| Compound | Symmetry | Functional | Result |
|---|---|---|---|
| LiFe3Cl9 | Cc, no. 9 | r²SCAN+U+rVV10 | E_hull 105 meV atom⁻¹; D_calc 2.28 g/cc |
| YZrPSe | R3m | DFT (r2SCAN) | DOS at the Fermi level 0.27 per eV per atom |
| Ag6Au5Zn | Immm | DFT (r2SCAN) | absorption cross section per unit volume of a small sphere in water from 400 to 700 nm 35 μm²/μm³; absorption cross section per unit volume of a small sphere in water from 700 to 1350 nm 0.89 μm²/μm³ |
| Ti2Ta2C3 | C2/m, no. 12 | DFT (r2SCAN) | Ti 3d projected DOS at the Fermi level (states/eV per Ti atom) 0.38; Ta 5d projected DOS at the Fermi level (states/eV per Ta atom) 0.51; C 2p projected DOS at the Fermi level (states/eV per C atom) 0.064 |
| Hf2PdZn16 | R3m | DFT (r2SCAN) | ε1 at 633 nm 2.0; imaginary part of the dielectric function at 633 nm 24 |
| La9InAl2 | P4/mmm | DFT (r2SCAN) | indium electric field gradient (Vzz) 1.56 ×10²¹ V/m²; EFG asymmetry parameter η at the In site 0.00; In quadrupolar coupling magnitude 29.1 MHz; highest-frequency In NQR line 4.84 MHz; aluminum electric field gradient (Vzz) -0.12 ×10²¹ V/m²; EFG asymmetry parameter η at the Al site 0.00 |
| Ag2PbCdF8 | I-4m2 | hybrid DFT (HSE06) | theoretical electronic band gap 0.8 eV |
| Tl5SbSe4Cl2 | Amm2, no. 38 | r²SCAN+rVV10 | Cl quadrupolar coupling magnitude 4.28 MHz; highest-frequency Cl NQR line 2.14 MHz |
| KCuGaF6 | P2_1/c, no. 14 | hybrid DFT (HSE06) | theoretical electronic band gap 4.9 eV |
| NaLi4ReO6 | C2/m, no. 12 | DFT (r2SCAN) | hole effective mass along b 2.1 m_0; valence-band hole effective mass at an angle of 19° to c 4.0 m_0; hole effective mass at 19 degrees from the direction perpendicular to the bc plane 12 m_0 |
| La3RuTe2 | I4/mmm, no. 139 | r²SCAN+rVV10 | reflectance at 450 nm 38 %; reflectance at 550 nm 32 %; reflectance at 633 nm 29 %; reflectance at 650 nm 28 % |
| Ba4Ti2IrO10 | Cmce | DFT (r2SCAN) | titanium electric field gradient (Vzz) 0.61 ×10²¹ V/m²; EFG asymmetry parameter η at the Ti site 0.62; Ti quadrupolar coupling magnitude 3.66 MHz; highest-frequency Ti NQR line 0.753 MHz |